Computed values

DFT-r2SCAN predicts that BiGeF7 in P2_1 has a heat capacity per unit mass at constant volume and 298 K of 0.450 J/(g K).

DFT-r2SCAN gives KNaZnP2O7 in P2_1/c a heat capacity per unit mass at constant volume and 298 K of 0.685 J/(g K).